First-principles data

Crystal; Case; Functional; Remark; Result
AsH3 adsorbed on β-Si3N4(0001) with 6.0 F and 6.0 NH per nm²; coverage 0.67 per nm², intact; ωB97M-V//r2SCAN+rVV10; not checked against measurements; electronic adsorption energy ΔE_ads, exothermic negative -0.31 eV
α-quartz SiO2(0001) (9.7 geminal silanols per nm²) with adsorbed Mo(CO)6; not dissociated, surface concentration 0.70E14 cm-2; rev-vdW-DF2//r2SCAN+rVV10; the same calculation in r2SCAN+rVV10 missed its lab check; electronic adsorption energy ΔE_ads, exothermic negative -0.44 eV
PCl3 on fluorinated alpha-Al2O3(0001) with 15.3 bridge-bonded F per nm²; not dissociated, surface concentration 0.73E14 cm-2; rev-vdW-DF2//r2SCAN+rVV10; not checked against measurements; electronic adsorption energy ΔE_ads, exothermic negative -0.27 eV
CF2 on amorphous InGaZnO4 with 6.9 OH/nm²; not dissociated, surface concentration 0.86E14 cm-2; RPBE-D3//r2SCAN+rVV10; "not checked against measurements; one small patch, and a learned potential made the glass; the surface is metastable, as it has a lower form; a bond of the surface opens"; electronic adsorption energy ΔE_ads, exothermic negative -2.24 eV
CH2CCH2 adsorbed on Ni-terminated δ-Ni2Si(100) (axes b < a < c); -; rev-vdW-DF2; this method missed its lab check; "adsorbate binding energy (negative = attractive) -1.75 eV; formation energy relative to CH4(g) and H2(g) 2.95 eV"
BF3 adsorbate on the clean (0001) surface of cobalt; not dissociated, surface concentration 1.19E14 cm-2; rev-vdW-DF2; the same calculation in r2SCAN+rVV10 missed its lab check; electronic adsorption energy ΔE_ads, exothermic negative -0.19 eV
MeNCH2 adsorbed on bare Cu(111); not dissociated, surface concentration 1.14E14 cm-2; rev-vdW-DF2; the same calculation in r2SCAN+rVV10 missed its lab check; electronic adsorption energy ΔE_ads, exothermic negative -0.78 eV
SiHCl3 adsorbed on Ru(0001); -; optB88-vdW//rev-vdW-DF2; "the same calculation in rev-vdW-DF2 missed its lab check; some starts fell apart, so it may be short-lived"; "adsorbate binding energy (negative = attractive) -0.60 eV; formation energy relative to HCl(g), SiH4(g) and H2(g) -3.10 eV"
AlEt3 adsorbed on Si(110), with one H on each top Si atom; not dissociated, surface concentration 0.80E14 cm-2; r2SCAN+rVV10; "not checked against measurements; counts from the monomer, though the vapour can be largely dimers"; electronic adsorption energy ΔE_ads, exothermic negative -0.60 eV
Si2H6 on Br/Mo(110) at an Br precoverage of 5.3 atoms/nm²; A = 1.12 nm²; r2SCAN+rVV10//rev-vdW-DF2; "the same calculation in rev-vdW-DF2 missed its lab check on clean surfaces; an adsorbed state may be short-lived; only a state on top of the layer, and a chemisorbed one may have been missed; it may split as it lands"; adsorbate binding energy (negative = attractive) -0.34 eV
CH3C(CH2)CH3 on the Al-terminated (001) surface of θ-phase CuAl2; -; RPBE//rev-vdW-DF2; the same calculation in rev-vdW-DF2 missed its lab check; "adsorbate binding energy (negative = attractive) -0.12 eV; formation energy relative to CH4(g) and H2(g) 3.56 eV"
Si2Cl6 on the hydroxylated (-111) facet of monoclinic-phase HfO2 bearing both terminal (2.3 nm⁻²) and bridging (2.3 nm⁻²) OH; not dissociated, surface concentration 0.76E14 cm-2; RPBE-D3//r2SCAN+rVV10; "not checked against measurements; partly dissociated, with a bond stretched by over 18%; at best metastable, as a reacted form is lower in r2SCAN+rVV10"; electronic adsorption energy ΔE_ads, exothermic negative -1.10 eV
cyclo[C(CHCH3)CHCHCHCH] surface species on rhodium (211); -; r2SCAN+rVV10//rev-vdW-DF2; "the same calculation in rev-vdW-DF2 missed its lab check; the slab's lower magnetic state isn't used"; "adsorbate binding energy (negative = attractive) -4.17 eV; formation energy relative to CH4(g) and H2(g) 5.17 eV"
N2 adsorbed on hydroxylated rutile SnO2(110), with 4.7 terminal OH and 4.7 bridging OH per nm²; coverage 0.78 per nm², intact; RPBE-D3//r2SCAN+rVV10; "not checked against measurements; depends on the slab's thickness"; electronic adsorption energy ΔE_ads, exothermic negative -0.14 eV
SiMe3(NMe2) adsorbed on hydroxylated hexagonal La2O3(0001), with 10.0 OH per nm²; not dissociated, surface concentration 0.83E14 cm-2; r2SCAN+rVV10; "not checked against measurements; one of several forms of this termination; the surface is metastable, as it has a lower form"; electronic adsorption energy ΔE_ads, exothermic negative -0.79 eV
clean p(2×2) Ge(100) with tilted (buckled) surface dimers and adsorbed AlCl3; not dissociated, surface concentration 0.78E14 cm-2; RPA@PBEsol//r2SCAN+rVV10; "not checked against measurements; counts from the monomer, though the vapour can be largely dimers"; electronic adsorption energy ΔE_ads, exothermic negative -1.55 eV
AlCl3 on substrate-free monolayer h-BN; not dissociated, surface concentration 0.74E14 cm-2; ωB97M-V//r2SCAN+rVV10; "not checked against measurements; counts from the monomer, though the vapour can be largely dimers"; electronic adsorption energy ΔE_ads, exothermic negative -0.91 eV
MoCl5 adsorbed on Si-terminated hexagonal MoSi2(10-11); -; RPBE//rev-vdW-DF2; "the same calculation in rev-vdW-DF2 missed its lab check; the surface itself rearranges"; "adsorbate binding energy (negative = attractive) -1.14 eV; ΔEf (vs. Mo(s), HCl(g), H2(g)) -1.63 eV"
BCl3 adsorbed on the clean Cu2O(111) surface; not dissociated, surface concentration 0.81E14 cm-2; rev-vdW-DF2//r2SCAN+rVV10; "not checked against measurements; the surface is metastable, as it has a lower form"; electronic adsorption energy ΔE_ads, exothermic negative -2.37 eV
CH3NH2 on the silicon-terminated (021) surface of C49-phase TiSi2 (lattice parameters a < c < b); -; optB88-vdW//rev-vdW-DF2; the same calculation in rev-vdW-DF2 missed its lab check; "adsorbate binding energy (negative = attractive) -1.00 eV; formation energy relative to CH4(g), NH3(g) and H2(g) 0.03 eV"
adsorbed SiH4 on a hydroxylated monoclinic ZrO2(-111) slab with 2.3 terminal OH, 2.3 bridging OH and 2.3 H2O per square nanometre; not dissociated, surface concentration 0.75E14 cm-2; RPBE-D3//r2SCAN+rVV10; not checked against measurements; electronic adsorption energy ΔE_ads, exothermic negative -0.33 eV
Ru(EtCp)2 adsorbed on Al-terminated RuAl(100) precovered with 1.2 (EtCp) per nm²; 1.61 nm² cell; rev-vdW-DF2; "this method missed its lab check on clean surfaces; the search may have missed a lower arrangement of the layer"; "adsorbate binding energy (negative = attractive) -0.86 eV; shift in adsorption energy vs. the clean surface (positive if weaker) -0.12 eV"
SiH2Cl2 adsorbed on Co/Si-terminated CoSi(100); -; RPBE//rev-vdW-DF2; "the same calculation in rev-vdW-DF2 missed its lab check; some starts fell apart, so it may be short-lived"; "adsorbate binding energy (negative = attractive) -0.72 eV; formation energy relative to HCl(g), SiH4(g) and H2(g) -2.14 eV"
HF on non-hydrogen-terminated diamond(100)(2×1) with symmetric dimer rows; not dissociated, surface concentration 0.99E14 cm-2; rev-vdW-DF2//r2SCAN+rVV10; the same calculation in r2SCAN+rVV10 missed its lab check; electronic adsorption energy ΔE_ads, exothermic negative -0.18 eV